Computed values

Task: estimate the r²SCAN result for Ca2Co4Ge3P (P4mm) (remark: the magnetic order is undecided).
Answer: net magnetization 0.10 μB per atom

Task: estimate the Ziman's formula (on r2SCAN's electron-phonon coupling, with PBEsol's spin-orbit correction) result for LuPt (Pnma).
Answer: relative increase in electron-phonon resistivity with temperature at 300 K in r²SCAN (spin-orbit correction included, if any) 0.343 % per K

Q: What does r²SCAN give for PrPdGeSi (Cmcm)?
A: The a* − b* is -1.8.

Task: estimate the r²SCAN result for Cu2HfTe3 (C2/m).
Answer: net magnetization 0.00 μB per atom

Task: estimate the r²SCAN result for the (101) surface of AgCuZnSiTe4 (I-4).
Answer: surface energy 0.35 J m⁻²

Task: estimate the Boltzmann equation in r2SCAN, with Zr's mass set to 47.9 result for Zr3WN6 (Cmc21) (temperature: 300, mass of: Zr, mass: 47.9).
Answer: wave-like tunneling fraction of the lattice thermal conductivity at 300 K from the Boltzmann transport equation in r2SCAN with the mass of one element altered 7.00 %, four-phonon contribution to the total scattering rate of heat-carrying phonons at 300 K with one element's mass modified (BTE, r2SCAN) 3.0 %, κ-weighted median phonon MFP at 300 K with mass substitution on one element (Boltzmann transport, r2SCAN meta-GGA) 40.5 nm, r2SCAN phonon thermal conductivity in the a direction at 300 K from Boltzmann transport theory with one element's mass artificially altered 7.26 W/m·K, b-axis lattice thermal conductivity at 300 K (BTE, r2SCAN) with the atomic mass of one element changed 4.54 W/m·K and κL along c at 300 K (r2SCAN BTE, mass of one atomic species changed) 8.39 W/m·K

Task: estimate the r²SCAN result for Li3Pd4Cu2 (P-3m1).
Answer: ΔEf -0.28 eV/atom

Task: estimate the Meep, on r2SCAN+rVV10 result for Pd5ZnAl2 (Pbam).
Answer: dense-line contrast of the mask 97.4 % and mask-induced best-focus difference between two pitches 6.3 nm